{"compound": "CuIn2SeS3", "space_group": "P1", "method": "HSE06 hybrid DFT", "sizes of the largest moments within atomic spheres (Cu) [μB]": 0.48, "sizes of the largest moments within atomic spheres (Se) [μB]": 0.12}
{"compound": "SrSn3S4", "space_group": "Pm", "method": "r2SCAN+rVV10", "elastic constant (C44) [GPa]": 39.6, "elastic constant (C55) [GPa]": 16.5, "elastic constant (C66) [GPa]": 29.6, "elastic constant (C15) [GPa]": -11.2, "elastic constant (C25) [GPa]": 8.0, "elastic constant (C35) [GPa]": 4.5}